The reaction GeH3SiH3(g) → GeH2SiH3* + H* (dissociative adsorption) at the two atoms of one dimer (bare Si and bare Si) on 2×1-reconstructed Si(001) with all other surface sites terminated by H (lateral cell size 2.36 nm²) was studied in r²SCAN+rVV10, where its Ge-Si distance at the transition state (a bond that the reaction forms) equals 3.07 Å, its H-Si distance at the transition state (a bond that the reaction forms) equals 1.60 Å and its Ge-H distance at the transition state (a bond that the reaction breaks) equals 1.82 Å.